Simulation summary

Calculations on the Ta-V-Ni compound TaV$_2$Ni (Ama2) with HSE06 yield a D(E) averaged from about 0.4 eV below to about 0.4 eV above E$_F$ of 0.828 states/eV per atom.